compound; space group; system; method; remark; N(E) within ~0.2 eV of E_F [states/eV per atom]
TiNbRu4IrAl3; Amm2; -2.25% biaxial strain in the (100) plane, other dimensions held; DFT-PBEsol; doubtful; 0.389